Computed values

According to ωB97X-D3(BJ), the transition state of the gas-phase protolysis Si(CH3)3(N(CH3)2) + CH3CH2OH → Si(CH3)2(N(CH3)2)(OCH2CH3) + CH4 (singlet pathway) has a d(Si–C) of the breaking bond of 2.30 Å, an order of the breaking silicon-carbon bond from Mayer analysis of 0.63, a d(H–O) of the breaking bond of 1.10 Å, an order of the breaking hydrogen-oxygen bond from Mayer analysis of 0.56, a forming Si–O bond length of 1.96 Å and a forming-bond Si-O Mayer BO of 0.55.
At the ωB97X-D3(BJ) level, the pre-reactive complex for gas-phase ligand exchange between Al(CH3)2Cl and SiH2I2 to form Al(CH3)ClI and SiH2ICH3 (singlet state) shows a Si–C distance (bond formed in the reaction) of 4.26 Å and a Mayer bond order (MBO) of the Si–C bond created during the reaction of 0.00.
At the B3LYP-D4/C-PCM level, the second transition state in the aqueous cleavage of the Si-C bond of SiF3-CH2Cl (a cluster model of a low-k film, as made or after a plasma) by F⁻ (3 further explicit waters, etchant at 1 mol/L, associative path; at this point: Si-O forms) shows a r(Si–C_leaving) of 1.886 Å, a magnitude of the unstable-mode frequency of 76 cm-1, a forming Si–O bond distance of 3.039 Å and a ∠(incoming group···central atom–leaving group) of 177 degrees.
At the ωB97X-D3(BJ) level, the saddle point for the gas-phase SiH3CH3 + H2 → SiH4 + CH4 protonolysis reaction (singlet pathway) shows a d(Si–C) of the breaking bond of 2.17 Å, an order of the breaking silicon-carbon bond from Mayer analysis of 0.57, a breaking H-H bond distance of 1.14 Å, a Mayer bond index of the cleaving H–H bond of 0.33, a forming Si–H bond length of 1.72 Å and a forming-bond Si-H Mayer BO of 0.47.